Sn3Np (Pm-3m), biaxial ε∥ = +4.5%, (001) plane by DFT-PBEsol → magnetic moment 0.00 μB per atom
CrTe2F (R-3m) by MS-B86bl → density of states within about 0.2 eV of the Fermi level 0.423 states/eV per atom, mean Fermi velocity 3.873 10⁵ m/s, spin polarisation near the Fermi level 33.00 %, largest spin moment on one atom 2.982 μB
2H-WSSe by DFT (LDA) → volume 17.8 Å³ per atom
BiY2O2 (I4/mmm) by DFT-PBEsol → density of states within about 0.2 eV of the Fermi level 0.120 states/eV per atom
AuCrS2 (P2/c) by PBEsol+SOC (remark: not the ground state) → theoretical band gap 0.00 eV
NaHgSe (C2/m), -1% uniaxial strain along [001] by DFT-r2SCAN → electron effective mass 0.35 electron masses
Co6USc3Ge2 (P3m1), biaxial ε∥ = +2%, (0001) plane by DFT-HSE06 → density of states within about 0.4 eV of the Fermi level 0.505 states/eV per atom, energy relative to the unstrained cell 7.196 meV/atom, mean in-plane stress, positive in tension 4.061 GPa
MgNa2SnS4 (P-42m) by r2SCANh → theoretical smallest direct gap 2.790 eV
GaAlCu2Te4 (Pc) by GAM → volume 29.9 Å³ per atom
zinc blende gallium nitride, +1.6% [110] uniaxial strain, lateral dimensions fixed by DFT-HSE06 → theoretical band gap 2.90 eV; vs experimental value: unstrained GaN (zincblende, F-43m): band gap = 3.3 eV (0 K)
C34H44 (P-1), 1.5 GPa by BEEF-vdW → hole mass (harmonic mean over directions) 6.087 m_e
KH2OCl (Pmma) by DFT-PBEsol → volume 18.1 Å³ per atom